Calculated properties

Formula & Symmetry & Theory & Result \\
\hline
orthorhombic C5H5NO4S & P212121, No. 19 & r2SCAN + spin-orbit coupling & VB spin splitting 0.00 meV; conduction-electron spin splitting 0.00 meV \\
triclinic C19H25NO8 & P1, No. 1 & r2SCAN + spin-orbit coupling & VB spin splitting 0.00 meV; conduction-electron spin splitting 0.00 meV \\
monoclinic Rb(NH3)2I & C2/c, No. 15 & r2SCAN + spin-orbit coupling & VB spin splitting 0.00 meV; valence-band linear Rashba/Dresselhaus spin-splitting coefficient 0.00 eV Å; conduction-electron spin splitting 0.00 meV; k-linear conduction-band spin-splitting coefficient 0.00 eV Å \\
orthorhombic Ca3C3Se & Cmmm, No. 65 & r2SCAN + spin-orbit coupling & VB spin splitting 0.00 meV; valence-band linear Rashba/Dresselhaus spin-splitting coefficient 0.00 eV Å; conduction-electron spin splitting 0.00 meV; k-linear conduction-band spin-splitting coefficient 0.00 eV Å \\
monoclinic C6H2N6O2 & P21/c, No. 14 & r2SCAN + spin-orbit coupling & VB spin splitting 0.00 meV; valence-band linear Rashba/Dresselhaus spin-splitting coefficient 0.00 eV Å; conduction-electron spin splitting 0.00 meV; k-linear conduction-band spin-splitting coefficient 0.00 eV Å \\
monoclinic ordered BBr0.5Cl2.5 & Pm, No. 6 & r2SCAN + spin-orbit coupling & VB spin splitting 6 meV; conduction-electron spin splitting 2 meV \\
monoclinic ordered K0.2Na0.8Br & C2/m, No. 12 & r2SCAN + spin-orbit coupling & VB spin splitting 0.00 meV; valence-band linear Rashba/Dresselhaus spin-splitting coefficient 0.00 eV Å; conduction-electron spin splitting 0.00 meV; k-linear conduction-band spin-splitting coefficient 0.00 eV Å \\
rhombohedral La3YSe6 & R-3, No. 148 & r2SCAN + spin-orbit coupling & VB spin splitting 0.00 meV; valence-band linear Rashba/Dresselhaus spin-splitting coefficient 0.00 eV Å; conduction-electron spin splitting 0.00 meV; k-linear conduction-band spin-splitting coefficient 0.00 eV Å \\